Calculated properties

Within r2SCAN with semicore states, an O atom (bonded to 2 Ga and 1 Zn at 1.84 to 2.05 Å) in reduced-density amorphous InGaZnO₄ (ρ = 5.53 g cm⁻³) (undefected host, quenched structure no. 4) (remark: such values missed their lab check; a learned potential made the glass) is found to have a quadrupole coupling C_Q of ¹⁷O of 4.83 MHz.